Calculated properties

Within PBEsol, HfTiNbZn (space group P4mm) is found to have a formation enthalpy of -0.09 eV atom⁻¹.
La2Rh (space group Fm-3m) was studied in PBEsol, where its formation enthalpy equals -0.42 eV atom⁻¹.